{"compound": "MnNbCl6", "space_group": "P-31c, #163", "method": "r²SCAN+U, with PBEsol+U's ε∞", "highest Γ-point phonon frequency including LO–TO splitting [cm^-1]": 352, "maximum principal refractive index n_max": 1.94}
{"compound": "Lu2NiMnO6", "space_group": "P21/c", "method": "r²SCAN+U, with HSE06's ε∞", "highest Γ-point phonon frequency including LO–TO splitting [cm^-1]": 695, "maximum principal refractive index n_max": 2.33}
{"compound": "Sc2V3O8", "space_group": "C2", "method": "r²SCAN, with HSE06's ε∞", "highest Γ-point phonon frequency including LO–TO splitting [cm^-1]": 818}
{"compound": "SrCaMnTiO6", "space_group": "Pma2", "method": "r²SCAN+U, with HSE06's ε∞", "highest Γ-point phonon frequency including LO–TO splitting [cm^-1]": 862, "maximum principal refractive index n_max": 2.47}